G0W0@ωB97X-D3(BJ)//ωB97X-D3(BJ) run on gaseous Si(NCO)3, name: tris(isocyanato)silicon (remark: not checked against measurements) finished: binding energy of occupied level 13 (counted from the highest, with levels of like energy grouped) = 34.5 eV
G0W0@ωB97X-D3(BJ)//ωB97X-D3(BJ) run on gaseous MoCl5(SMe2), name: pentachloro(dimethyl sulfide)molybdenum (remark: not checked against measurements) finished: binding energy of occupied level 13 (counted from the highest, with levels of like energy grouped) = 13.9 eV, binding energy of occupied level 14 (counted from the highest, with levels of like energy grouped) = 14.0 eV, binding energy of occupied level 15 (counted from the highest, with levels of like energy grouped) = 14.4 eV, binding energy of occupied level 16 (counted from the highest, with levels of like energy grouped) = 15.3 eV, binding energy of occupied level 17 (counted from the highest, with levels of like energy grouped) = 15.7 eV, binding energy of occupied level 18 (counted from the highest, with levels of like energy grouped) = 16.4 eV
G0W0@ωB97X-D3(BJ)//ωB97X-D3(BJ) run on gaseous MoOBr4, name: tetrabromooxomolybdenum (remark: not checked against measurements) finished: binding energy of occupied level 13 (counted from the highest, with levels of like energy grouped) = 29.7 eV
G0W0@ωB97X-D3(BJ)//ωB97X-D3(BJ) run on gaseous MoCl3(NEtMe), name: trichloro(ethylmethylamido)molybdenum (remark: not checked against measurements) finished: binding energy of occupied level 13 (counted from the highest, with levels of like energy grouped) = 13.2 eV, binding energy of occupied level 14 (counted from the highest, with levels of like energy grouped) = 13.7 eV, binding energy of occupied level 15 (counted from the highest, with levels of like energy grouped) = 13.8 eV, binding energy of occupied level 16 (counted from the highest, with levels of like energy grouped) = 14.8 eV, binding energy of occupied level 17 (counted from the highest, with levels of like energy grouped) = 15.5 eV, binding energy of occupied level 18 (counted from the highest, with levels of like energy grouped) = 16.3 eV
G0W0@ωB97X-D3(BJ)//ωB97X-D3(BJ) run on gaseous TiCp2Me2, name: bis(cyclopentadienyl)dimethyltitanium (remark: not checked against measurements) finished: binding energy of occupied level 13 (counted from the highest, with levels of like energy grouped) = 20.7 eV, binding energy of occupied level 14 (counted from the highest, with levels of like energy grouped) = 22.6 eV, binding energy of occupied level 15 (counted from the highest, with levels of like energy grouped) = 27.0 eV
G0W0@ωB97X-D3(BJ)//ωB97X-D3(BJ) run on gaseous MoOF2, name: difluorooxomolybdenum (remark: not checked against measurements) finished: binding energy of occupied level 13 (counted from the highest, with levels of like energy grouped) = 29.2 eV, binding energy of occupied level 14 (counted from the highest, with levels of like energy grouped) = 36.0 eV
G0W0@ωB97X-D3(BJ)//ωB97X-D3(BJ) run on gaseous GeMe2(OMe), name: methoxodimethylgermanium (remark: not checked against measurements) finished: binding energy of occupied level 13 (counted from the highest, with levels of like energy grouped) = 16.9 eV, binding energy of occupied level 14 (counted from the highest, with levels of like energy grouped) = 21.8 eV, binding energy of occupied level 15 (counted from the highest, with levels of like energy grouped) = 22.3 eV, binding energy of occupied level 16 (counted from the highest, with levels of like energy grouped) = 22.8 eV, binding energy of occupied level 17 (counted from the highest, with levels of like energy grouped) = 30.2 eV
G0W0@ωB97X-D3(BJ)//ωB97X-D3(BJ) run on gaseous GeCl2(OEt), name: dichloro(ethoxo)germanium (remark: not checked against measurements) finished: binding energy of occupied level 13 (counted from the highest, with levels of like energy grouped) = 14.1 eV, binding energy of occupied level 14 (counted from the highest, with levels of like energy grouped) = 14.1 eV, binding energy of occupied level 15 (counted from the highest, with levels of like energy grouped) = 15.0 eV, binding energy of occupied level 16 (counted from the highest, with levels of like energy grouped) = 16.0 eV, binding energy of occupied level 17 (counted from the highest, with levels of like energy grouped) = 16.6 eV, binding energy of occupied level 18 (counted from the highest, with levels of like energy grouped) = 17.7 eV
G0W0@ωB97X-D3(BJ)//ωB97X-D3(BJ) run on gaseous MoF2Cl, name: chlorodifluoromolybdenum (remark: not checked against measurements) finished: binding energy of occupied level 13 (counted from the highest, with levels of like energy grouped) = 25.0 eV, binding energy of occupied level 14 (counted from the highest, with levels of like energy grouped) = 36.2 eV
G0W0@ωB97X-D3(BJ)//ωB97X-D3(BJ) run on gaseous CoO(OH), name: hydroxooxocobalt (remark: not checked against measurements) finished: binding energy of occupied level 13 (counted from the highest, with levels of like energy grouped) = 15.1 eV, binding energy of occupied level 14 (counted from the highest, with levels of like energy grouped) = 15.6 eV, binding energy of occupied level 15 (counted from the highest, with levels of like energy grouped) = 16.8 eV, binding energy of occupied level 16 (counted from the highest, with levels of like energy grouped) = 17.4 eV, binding energy of occupied level 17 (counted from the highest, with levels of like energy grouped) = 27.3 eV, binding energy of occupied level 18 (counted from the highest, with levels of like energy grouped) = 29.4 eV
G0W0@ωB97X-D3(BJ)//ωB97X-D3(BJ) run on gaseous CoOBr2, name: dibromooxocobalt (remark: not checked against measurements) finished: binding energy of occupied level 13 (counted from the highest, with levels of like energy grouped) = 13.6 eV, binding energy of occupied level 14 (counted from the highest, with levels of like energy grouped) = 13.8 eV, binding energy of occupied level 15 (counted from the highest, with levels of like energy grouped) = 14.7 eV, binding energy of occupied level 16 (counted from the highest, with levels of like energy grouped) = 14.9 eV, binding energy of occupied level 17 (counted from the highest, with levels of like energy grouped) = 15.0 eV, binding energy of occupied level 18 (counted from the highest, with levels of like energy grouped) = 16.0 eV
G0W0@ωB97X-D3(BJ)//ωB97X-D3(BJ) run on gaseous Bi(NMe2)2, name: bis(dimethylamido)bismuth (remark: not checked against measurements) finished: binding energy of occupied level 13 (counted from the highest, with levels of like energy grouped) = 14.9 eV, binding energy of occupied level 14 (counted from the highest, with levels of like energy grouped) = 15.2 eV, binding energy of occupied level 15 (counted from the highest, with levels of like energy grouped) = 15.5 eV, binding energy of occupied level 16 (counted from the highest, with levels of like energy grouped) = 17.6 eV, binding energy of occupied level 17 (counted from the highest, with levels of like energy grouped) = 18.0 eV, binding energy of occupied level 18 (counted from the highest, with levels of like energy grouped) = 19.6 eV
G0W0@ωB97X-D3(BJ)//ωB97X-D3(BJ) run on gaseous Ta(NtBu)(NEtMe), name: (tert-butylimido)(ethylmethylamido)tantalum (remark: not checked against measurements) finished: binding energy of occupied level 13 (counted from the highest, with levels of like energy grouped) = 15.1 eV, binding energy of occupied level 14 (counted from the highest, with levels of like energy grouped) = 15.4 eV, binding energy of occupied level 15 (counted from the highest, with levels of like energy grouped) = 16.1 eV, binding energy of occupied level 16 (counted from the highest, with levels of like energy grouped) = 16.5 eV, binding energy of occupied level 17 (counted from the highest, with levels of like energy grouped) = 17.4 eV, binding energy of occupied level 18 (counted from the highest, with levels of like energy grouped) = 19.6 eV
G0W0@ωB97X-D3(BJ)//ωB97X-D3(BJ) run on gaseous ZrCpMe2, name: (cyclopentadienyl)dimethylzirconium (remark: not checked against measurements) finished: binding energy of occupied level 13 (counted from the highest, with levels of like energy grouped) = 27.0 eV, binding energy of occupied level 14 (counted from the highest, with levels of like energy grouped) = 35.6 eV, binding energy of occupied level 15 (counted from the highest, with levels of like energy grouped) = 36.1 eV
G0W0@ωB97X-D3(BJ)//ωB97X-D3(BJ) run on gaseous MoO2(Me-amd)2, name: bis(N,N'-dimethylacetamidinato)dioxomolybdenum (remark: not checked against measurements) finished: binding energy of occupied level 13 (counted from the highest, with levels of like energy grouped) = 13.2 eV, binding energy of occupied level 14 (counted from the highest, with levels of like energy grouped) = 13.6 eV, binding energy of occupied level 15 (counted from the highest, with levels of like energy grouped) = 13.9 eV, binding energy of occupied level 16 (counted from the highest, with levels of like energy grouped) = 14.2 eV, binding energy of occupied level 17 (counted from the highest, with levels of like energy grouped) = 14.6 eV, binding energy of occupied level 18 (counted from the highest, with levels of like energy grouped) = 14.8 eV
G0W0@ωB97X-D3(BJ)//ωB97X-D3(BJ) run on gaseous RhFCl2, name: dichlorofluororhodium (remark: not checked against measurements) finished: binding energy of occupied level 13 (counted from the highest, with levels of like energy grouped) = 13.8 eV, binding energy of occupied level 14 (counted from the highest, with levels of like energy grouped) = 13.9 eV, binding energy of occupied level 15 (counted from the highest, with levels of like energy grouped) = 14.2 eV, binding energy of occupied level 16 (counted from the highest, with levels of like energy grouped) = 14.2 eV, binding energy of occupied level 17 (counted from the highest, with levels of like energy grouped) = 14.5 eV, binding energy of occupied level 18 (counted from the highest, with levels of like energy grouped) = 14.8 eV